Compound; Space group; Case; Method; r_min(O–Te), charge state q = 0 [Å]; Displacement of O from the lattice site in charge state 0 [Å]; r_min(O–Te), charge state q = -2 [Å]; Displacement of O from the lattice site in charge state -2 [Å]
trigonal Te; P3121; O on Te's site; r2SCAN+rVV10; 2.03; 1.04; 1.91; 1.19